DFT results

Zr2Co2PSb (R3m), (11-20) surface, 4.2 Å film / GGA-PBE / electron affinity 3.43 eV
BaPbSSe(11-20) slab (R3m, no. 160), 9.0 Å film / GGA-PBEsol / electron affinity 2.24 eV